DFT results

| crystal | space group | system | theory | remark | result |
|---|---|---|---|---|---|
| amorphous Ga-Zn-O with Ga:Zn = 2:1 | - | Ga atom (with a share of the trapped electrons; neighbours O at 1.90, 1.90, 2.23 and 2.30 Å; nearest metal Ga at 2.62 Å; 1.48 Å from the defect) at an O vacancy (charge 0; the missing O was bonded to 2 Ga and 1 Zn; nearest metals Ga at 1.5 Å, Ga at 1.5 Å, Zn at 2.3 Å, Ga at 2.9 Å and Ga at 3.3 Å) | r2SCAN | such values missed their lab check; a learned potential made the glass; the sign means little, as η is near 1 | gallium-71 quadrupolar coupling C_Q 25.6 MHz; electric field gradient asymmetry parameter 0.87 |
| cleavage of the Si–O bond by HF in water for the Si(OH)2F-OSi(OH)3 cluster model of SiO2 | - | 1 extra explicit H2O, 1 M etchant, associative mechanism | ωB97M-V/C-PCM//B3LYP-D4 | this method missed its lab check; the change with temperature is unreliable | log10 of the Eyring rate constant per bond (s⁻¹) at 80 °C and 1 M etchant 2.3 |
| substrate-free 1L 2H-MoSe2 with one Fe adatom | - | - | r2SCAN+rVV10 + spin-orbit coupling | such values missed their lab check | ε(1+/0) − Ev 0.64 eV; Ec − ε(1+/0) 0.82 eV; (+1/0) charge transition level relative to the vacuum level -4.84 eV |
| amorphous In-Ga-O with In:Ga = 1:5 | - | O atom (bonded to 1 In and 2 Ga; 3.90 Å from the defect) at an O vacancy with one H 4.1 Å away (charge +1; as H on metal; the missing O was bonded to 3 Ga; the metals nearest to the vacant site are Ga at 2.2 Å, Ga at 2.6 Å, Ga at 2.9 Å, Ga at 3.1 Å and Ga at 3.1 Å) | r2SCAN | such values missed their lab check; a learned potential made the glass | ¹⁷O quadrupole coupling C_Q (eQV_zz/h) 6.35 MHz; electric field gradient asymmetry parameter 0.26 |
| amorphous oxide with a metal composition of In:Ga:Zn = 1:1:4 | - | O atom (of a hydroxyl; neighbours Zn at 1.97 Å (which has 4 O), Zn at 2.08 Å (5 O), Zn at 2.21 Å (5 O); H at 0.976 Å; 0.98 Å from the defect) at interstitial H (charge +1; as a hydroxyl; nearest metals Zn at 2.4 Å, Zn at 2.5 Å, Zn at 2.5 Å, Zn at 2.7 Å and In at 3.2 Å), 1 eV broadening applied, energy calibrant: measured ZnO peak | r2SCAN with half a core hole | not checked against measurements; a learned potential made the glass | σ_peak (O K-edge absorption, 1st of 2 peaks) 1.29 Mb; σ_peak (O K-edge, 2nd of 2 peaks) 1.26 Mb |
| bilayer GaS (parallel, AbbA BccB stacking) | - | with -2% biaxial strain applied, stacking notation starts at the bottom, capitals mark anions | r2SCAN+rVV10 | not checked against measurements | perpendicular distance between facing atomic planes of neighbouring layers 3.219 Å; dipole potential step (upper vacuum relative to lower vacuum) -12.3 mV; interlayer shear mode frequency in the rigid-layer approximation 15.3 cm-1; out-of-plane rigid-layer mode frequency 29.4 cm-1; electrostatic potential offset Δφ of the upper layer relative to the lower (averaged over atomic positions) -12.3 mV; Δne transferred from the lower to the upper layer 0.50 ×10¹² cm⁻² |
| cubic Sc2O3 | Ia-3 | Ca migration by the interstitial mechanism, path: the lowest for long-range travel, charge +2 | r2SCAN | not checked against measurements | migration barrier Em 2.25 eV; activation volume for migration (positive when the barrier increases with pressure) 5.6 Å3; lowest slope of migration energy vs. tensile biaxial strain in the (001) plane among hop orientations -190 meV/%; maximum ∂Em/∂ε_biax over orientations, (001) plane, tensile strain positive 9 meV/%; lowest (signed) strain coefficient of the migration energy among orientations, under uniaxial tension along [110] -148 meV/%; largest (most positive) strain coefficient of the migration energy among orientations, under uniaxial tension along [110] 69 meV/% |
| (2×2)-O/Ru(0001) (0.25 ML, hcp hollow) | - | C atom (bonded to 2 H, C and P) of intact adsorbed BuPO3H2, surface coverage 0.57 nm⁻² | r2SCAN+rVV10 | - | C-H bond distance 1.09 Å; bond distance R(C–C) 1.54 Å; C-P bond distance 1.79 Å; vertical offset Δz from the highest non-H atom of the pre-adsorption surface 3.5 Å |
| the aqueous cleavage of the Mo-O bond of MoO2(OH)-OMoO2OH (a cluster model of MoO3) by H2PO4⁻ | - | 3 further explicit waters, etchant at 1 mol/L, a path on which the metal first binds the new group | PBE0-D3(BJ)/SMD//B3LYP-D4 | this method missed its lab check; the change with temperature is unreliable; the metal has fewer neighbors than in many solids, so may react far more easily than its film; the metal may hold too few waters; ωB97M-V's barriers on metals are below measured ones; forms with a further bridge, which can be much lower, were left out | log10 of the Eyring rate constant per bond (s⁻¹) at 80 °C and 1 M etchant 6.7; log10 of the Eyring rate constant per bond (s⁻¹) at 160 °C and 1 M etchant 7.8 |
| B-Nb2O5 | C2/c | interstitial Fe | DD-RSH-CAM | a lower state may be missing; less sure for a partly filled d or f shell; an unsure finite-size correction; the carriers may be the host's own; a charge may not be stable; this method missed its lab check | ε(6+/3+) − Ev 1.10 eV; Ec − ε(6+/3+) 3.72 eV |
| Ruddlesden-Popper Sr5Ti4O13 | - | (001) film clamped to the lattice of LaNiO3, space group Ccce, the ideal Ruddlesden-Popper cell's axes a ≤ b, single domain at 0 K and fixed strain | LDA | the same calculation in r2SCAN+rVV10 missed its lab check | average total (electronic + ionic) dielectric constant 71.0; zero-frequency dielectric constant for E ⊥ film plane 66.5; zero-frequency relative permittivity along a 73.3; total (electronic + ionic) dielectric constant along b 73.3; static relative permittivity along the c axis 66.5 |
| amorphous Ga-Zn-O with Ga:Zn = 1:5 | - | O atom (bonded to 1 Ga and 3 Zn; 3.18 Å from the defect) at an O vacancy holding two H (charge +2; as one H on metal and a hydroxyl; the missing O was bonded to 2 Ga and 1 Zn; nearest metals Ga at 1.7 Å, Zn at 2.0 Å, Ga at 2.9 Å, Zn at 3.0 Å and Ga at 3.3 Å) | r2SCAN | not checked against measurements; a learned potential made the glass; without the cell's charged background, about 0.2 eV higher per unit of positive charge; with the core hole its sign may differ | initial-state chemical shift of the O 1s binding energy from its mean in the defect-free film 0.36 eV; initial-state chemical shift of the O 1s XPS binding energy from the same atom's defect-free value 0.81 eV |